crystal	system	functional	remark	result
gaseous CrO2(NH2)2	name: diamidodioxochromium	binary-encounter-Bethe (BEB) theory on G0W0 levels//ωB97X-D3(BJ)	not checked against measurements; a structure keeps a stray imaginary mode	peak total electron-impact ionization cross section 12.2 Å²; electron energy at the peak of the ionization cross section 89 eV
gaseous SnH3(NEt2)	name: (diethylamido)trihydridotin	binary-encounter-Bethe (BEB) theory on Hartree-Fock orbitals with an ωB97M-V threshold	this method missed its lab check	peak total electron-impact ionization cross section 18.0 Å²
gaseous As(SH)	name: (sulfanyl)arsenic	binary-encounter-Bethe (BEB) theory on G0W0 levels//ωB97X-D3(BJ)	this method missed its lab check	peak total electron-impact ionization cross section 8.78 Å²
gaseous SO(OH)2	name: sulfurous acid	binary-encounter-Bethe (BEB) theory on G0W0 levels//ωB97X-D3(BJ)	this method missed its lab check	peak total electron-impact ionization cross section 8.24 Å²